Crystal	Symmetry	Theory	Result
Ca2RhAl3	P63/mmc	r2SCAN meta-GGA	ε2 at 3 eV excluding the intraband (Drude) term 9.0; ε2 at 5 eV excluding the intraband (Drude) term 5.4
FeCrB₃	Cmcm, #63	r2SCAN meta-GGA	calculated VBM–CBM gap 0.00 eV